DFT results

We ran r2SCAN+SOC on a (110)-oriented surface of V$_{3}$PdCu in I4mm (6.4 Å thin film) and found that its work function is 4.67 eV.
When a (010)-oriented surface of CaYRhGa in Amm2 (4.0 Å thin film) is calculated with DFT-r2SCAN, the work function is 2.71 eV.
We ran DFT-PBEsol on a (110)-oriented surface of XA-type Mn$_{2}$CoGa (8.0 Å thin film) (remark: doubtful) and found that its work function is 4.74 eV.
When a (10$\bar{1}$0)-oriented surface of CaLa$_{2}$Te$_{3}$ in P$\bar{3}$m1 (3.9 Å thin film) is calculated with r2SCAN+SOC, the work function is 3.72 eV.
We ran HISS on a (100)-oriented film of Ti$_{2}$Al$_{3}$ (approximately 8 Å thick, {110} in cubic notation) and found that its work function is 3.68 eV.
We ran DFT-HSE06 on a (010)-oriented surface of PtCu$_{2}$Al in C2/m (8.3 Å thin film) and found that its work function is 4.36 eV.
We ran DFT-PBEsol on a (010)-oriented film of Sc$_{3}$Sb$_{2}$Te (slab thickness ca. 12 Å, Miller indices {110} in the underlying cubic lattice, Nb substitution at the outermost Sb positions) and found that its work function is 3.65 eV.
When the (110) surface of AgCu3 in P4/mmm (9.5 Å film) is calculated with HSE03 (remark: doubtful), the work function is 4.26 eV.
When a (110)-oriented surface of SrAg$_{3}$Ga$_{2}$ in C2/m (12.4 Å thin film) is calculated with HSE12s, the work function is 3.22 eV.
We ran DFT-PBEsol on the (010) surface of Bi2InSbTe6 in Imm2 (9.5 Å film) (remark: doubtful: the cells may differ in a second way, such as a distortion that only some of them made, so their differences needn't come from the stated change) and found that its work function is 4.25 eV.
We ran r2SCAN+D3(BJ) on a (100)-oriented surface of CaInN in P4/nmm (10.9 Å thin film) and found that its work function is 3.09 eV.
We ran DFT-PBEsol on a (10$\bar{1}$0)-oriented surface of Ir$_{2}$Rh in P$\bar{3}$m1 (9.3 Å thin film) and found that its work function is 5.31 eV.
When a (101)-oriented surface of Sc$_{3}$Co$_{2}$Zn in P4/mmm (5.9 Å thin film) is calculated with MGGAC, the work function is 3.59 eV.
We ran r2SCAN-L on a two-dimensional crystal of SbSe$_{2}$ in R$\bar{3}$m (thickness of 2 layers) (remark: doubtful: the result may have an error that comes from the set-up or the analysis) and found that its work function is 5.32 eV.
We ran DFT-PBEsol on a (110)-oriented surface of ZrRuNiIn in F$\bar{4}$3m (6.7 Å thin film) and found that its work function is 4.29 eV.
We ran DFT-PBEsol on a (010)-oriented surface of TiSiGe in Fdd2 (4.3 Å thin film) and found that its work function is 4.23 eV.
When a (110)-oriented surface of V$_{4}$W$_{3}$Mn in P4/mmm (8.5 Å thin film) is calculated with DFT-PBEsol, the work function is 4.84 eV.
When the (110) surface of Sc4PdGa3 in P4/mmm (11.7 Å film) is calculated with DFT-HSE06 (remark: doubtful: the k-mesh, or the interpolation on it, may be too coarse), the work function is 3.90 eV.
When the (100) surface of Co2NiAg in I4/mmm (3.6 Å film) is calculated with DFT-r2SCAN, the work function is 4.16 eV.
We ran DFT-r2SCAN on a (11$\bar{2}$0)-oriented surface of Ru$_{3}$Co$_{2}$Ni in P3m1 (6.6 Å thin film) (remark: doubtful) and found that its work function is 4.39 eV.
When a (100)-oriented surface of V$_{5}$Al in Cmmm (8.6 Å thin film) is calculated with HSE12s, the work function is 5.06 eV.
When a two-dimensional crystal of Nb$_{3}$Br$_{8}$ is calculated with SOGGA, the work function is 4.36 eV.
We ran DFT-r2SCAN on a (110)-oriented surface of Ti$_{5}$Ru in P4/mmm (6.4 Å thin film) and found that its work function is 4.17 eV.
We ran HISS on a (100)-oriented surface of YFe$_{2}$BSi in I4mm (7.4 Å thin film) and found that its work function is 3.62 eV.
We ran DFT-HSE06 on a (100)-oriented surface of AuAsTe in C2/m (11.5 Å thin film) (remark: doubtful: this k-mesh is coarse for a metal) and found that its work function is 4.66 eV.
We ran DFT-r2SCAN on a (110)-oriented surface of Ta$_{4}$Nb$_{2}$C$_{5}$ in C2/m (9.0 Å thin film) and found that its work function is 3.56 eV.
We ran DFT-HSE06 on a (110)-oriented surface of RhCoZnSn in F$\bar{4}$3m (4.3 Å thin film) (remark: doubtful) and found that its work function is 4.42 eV.
When a (110)-oriented surface of Fe$_{3}$Al$_{2}$B$_{2}$ in Cmmm (14.2 Å thin film) is calculated with DFT-r2SCAN (remark: doubtful), the work function is 4.61 eV.
When a (110)-oriented surface of NbRh$_{4}$Al$_{5}$ in P4/mmm (6.3 Å thin film) is calculated with DFT-r2SCAN, the work function is 4.63 eV.
We ran optPBE-vdW on a (100)-oriented film of PdAu$_{4}$Ag$_{3}$ (~10 Å thick ({110} of the parent tetragonal lattice), outermost Ag replaced by Li) and found that its work function is 4.49 eV.
When the (001) surface of Au3InAl in P21/m (16.1 Å film) is calculated with DFT (LDA), the work function is 4.23 eV.
When a (001)-oriented surface of Ca$_{3}$Pd$_{2}$As$_{4}$ in C2/m (16.1 Å thin film) is calculated with r2SCAN+SOC, the work function is 4.23 eV.